DFT results

With PBE0-D3(BJ) on r2SCAN+rVV10 geometries, we obtain for the reaction Ge-S + H2O → Ge-OH + H-S of one molecule with one Ge-S bond in GeS2 glass (at one 2.26 Å bond picked as typical, with the attacked Ge bonded to 4 S, and the leaving S to 2 Ge at an angle of 82° to the bond) (remark: barely checked against measurements; a learned potential made the glass; probably about 0.2 eV too low, to judge by coupled cluster on molecules) a transition-state energy (relative to the free gas and the empty glass) of 0.87 eV and an activation barrier (from the molecule's lowest state beside the bond) of 0.87 eV.
Calculations on hexagonal wurtzite AlN containing lanthanum on 8.33% of cation sites, arranged as whole columns along [0001] (stress-free, Al44La4N48 cell) with DFT-PBEsol (remark: the same calculation in r2SCAN+rVV10 missed its lab check) yield an optical permittivity perpendicular to c of 5.11 and an optical permittivity along c of 5.18.
With DFT (r2SCAN), we obtain for a Ga atom (neighbours O at 1.81, 1.88, 1.89 and 1.93 Å; nearest metal Ga at 3.01 Å; 4.31 Å from the defect) at an O vacancy (charge +1; the missing O was bonded to 3 Ga; nearest metals Ga at 1.7 Å, Ga at 1.9 Å, Ga at 2.5 Å, Ga at 3.0 Å and Ga at 3.5 Å) in Ga2O3 in the amorphous phase (remark: a learned potential made the glass; this form is never the stable one in HSE06) a net s spin on the atom (in its PAW sphere) of 0.004 electrons, a net p spin on the atom (in its PAW sphere) of 0.005 electrons and a net d spin on the atom (in its PAW sphere) of 0.001 electrons.
Calculations on CH3C(CH2)(CH3)NH2* → CH3C(CH)(CH3)NH2* + H* on Ir(111) with optB88-vdW//rev-vdW-DF2 (remark: the same calculation in rev-vdW-DF2 missed its lab check) yield an activation barrier from the adsorbed reactant of 0.47 eV.
With ωB97M-V//r2SCAN+rVV10, we obtain for the reaction SiHCl3(g) → SiHCl2* + Cl* (dissociative adsorption) at two neighbouring top atoms (bare Si and bare Si) on otherwise H-covered 4H-SiC(0001) (0.98 nm² cell) (remark: not checked against measurements; its electronic state is in doubt) a reaction energy (from the separated reactants to the product) of -3.43 eV.
With LAK on r2SCAN geometries, we obtain for an O atom (bonded to 2 In and 1 Zn; 2.61 Å from the defect) at interstitial H (charge -1; as H on metal; nearest metals In at 1.9 Å, In at 1.9 Å, Zn at 2.8 Å, Zn at 2.9 Å and In at 3.1 Å) in amorphous indium-zinc oxide (5:1 In:Zn) (remark: such values missed their lab check; a learned potential made the glass; usually not the lowest form at this charge; includes a lasting rearrangement of the glass) a quadrupole coupling C_Q of ¹⁷O of 4.94 MHz.
Calculations on a free pair of neutral copper and hafnium atoms (lowest electronic state found, classical scattering by the repulsive part of the potential, by centre-of-mass energy) with scalar-relativistic LDA (remark: not checked against measurements) yield a momentum-transfer cross section (at 100 eV) of 4.07 Å², a momentum-transfer cross section (at 300 eV) of 2.66 Å², a momentum-transfer cross section (at 1000 eV) of 1.56 Å² and a momentum-transfer cross section (at 3000 eV) of 0.880 Å².
Calculations on a neutral Sb atom on As's site in clean β2(2×4) reconstruction of GaAs(001) (2.55 nm² cell) with ωB97M-V//r2SCAN+rVV10 (remark: r2SCAN+rVV10 missed its lab check) yield a segregation energy from the seventh atomic layer to the top atomic layer (negative if favourable) of -0.46 eV, a segregation energy from the seventh atomic layer to the third atomic layer (a fourfold site) (negative if favourable) of -0.33 eV, a segregation energy from the seventh atomic layer to the third atomic layer (a threefold site next to one anion) (negative if favourable) of -0.54 eV and a segregation energy from the seventh atomic layer to the fifth atomic layer (negative if favourable) of -0.15 eV.
Calculations on gaseous HfCp2(NH2)2⁻ (doublet, anion of: diamidobis(cyclopentadienyl)hafnium) with ωB97X-D3(BJ) (remark: more diffuse functions might bind the anion more; the ion is at best metastable) yield a zero-point energy of 5.860 eV.
With a mean-field microkinetic model on r2SCAN+rVV10//rev-vdW-DF2 (worse than guessing on published processes), we obtain for the thermal ALD recipe for Ru on Ru(0001) that doses Ru(acac)2(CO)2, O2 and CH3OH in that order (doses: 10 Pa for 2 s then 100 Pa for 10 s then 100 Pa for 10 s, with 5 s purges, acac: acetylacetonate) (remark: this model missed its lab check; the model has no sink for the precursor's carbon, so any that stays limits growth; no sign that the precursor is stable; the window has gaps) a highest temperature of the ALD window (scanned from 50 to 400 °C) of 400 °C.
With PBE0-D3(BJ)//ωB97X-D3(BJ), we obtain for the gas-phase ion-pair formation e⁻ + GaMe2(NC4H8) → GaMe(NC4H8)⁺ + CH3⁻ + e⁻ (ligand: pyrrolidino) (remark: not checked against measurements) a thermochemical threshold energy at 0 K of 9.20 eV.
With HSE06 on r2SCAN geometries, we obtain for a Zn atom (bonded to 4 O; 3.48 Å from the defect) at interstitial H (charge -1; as H on metal; nearest metals Zn at 1.7 Å, Zn at 1.9 Å, Zn at 2.3 Å, Zn at 2.6 Å and Zn at 3.1 Å) in amorphous In-Zn oxide (In:Zn = 1:5) (remark: such values missed their lab check; a learned potential made the glass; usually not the lowest form at this charge) a quadrupole coupling C_Q of ⁶⁷Zn of 34.9 MHz.
With ωB97M-V/C-PCM//B3LYP-D4, we obtain for the formation of In(OH)3(H2O) and ZnCl(OH)(H2O)2 from HCl and Zn(OH)(OIn(OH)2(H2O))(H2O)2 in aqueous solution (undissociated molecules at 1 mol/L in pure water, no explicit solvent) (remark: checked against only a few measurements) a Gibbs energy of reaction at 25 °C of -30.4 kJ/mol.
Calculations on a PKA on the C sublattice of carbon (C) (space group Fd-3m) (bonded to 4 C, 184-atom cell at 0 K, kicked about 3° off [-1-1-1], 69° from pointing at a bonded neighbour, on a line that passes 0.2 Å from the C atom 4.6 Å ahead, one trajectory after a recoil of 32.6 eV) with r2SCAN molecular dynamics yield a potential energy over the perfect crystal's (at 2.46 fs) of 4.60 eV, a potential energy over the perfect crystal's (at 3.47 fs) of 7.61 eV, a potential energy over the perfect crystal's (at 5.06 fs) of 12.56 eV, a potential energy over the perfect crystal's (at 7.44 fs) of 19.33 eV, a potential energy over the perfect crystal's (at 11.22 fs) of 25.07 eV and a potential energy over the perfect crystal's (at 16.89 fs) of 26.56 eV.
With HSE06 on r2SCAN geometries, we obtain for an O atom (bonded to 2 In and 2 Zn; 3.10 Å from the defect) at an O vacancy (charge +2; the missing O was bonded to 1 In and 3 Zn; nearest metals Zn at 2.0 Å, Zn at 2.3 Å, In at 2.6 Å, Zn at 2.7 Å and Zn at 3.3 Å) in amorphous indium-zinc oxide (1:3 In:Zn) (remark: such values missed their lab check; a learned potential made the glass) a quadrupole coupling C_Q of ¹⁷O of 1.38 MHz.
With B2GP-PLYP-D3(BJ)//ωB97X-D3(BJ), we obtain for the removal of SH from gaseous MoCl5(SH) to leave MoCl5 (remark: not checked against measurements) a bond dissociation energy at 0 K of 1.16 eV.